r2SCAN+rVV10 run on P63/mmc Be(10-10) on top of P-62m Pd2Ge(11-21) finished: work of separation = 2.96 J m⁻², shortest distance across the interface = 2.21 angstrom, contact potential Vc = -0.34 eV
r2SCAN+rVV10 run on Mo2B(101) (CuAl2 structure) covered by Cu3Au(111) finished: work of separation = 3.50 J m⁻², effective work of adhesion min(W_sep, 2γ_metal) = 3.26 J m⁻², contact angle = 0 °, interface distance d_int = 1.79 angstrom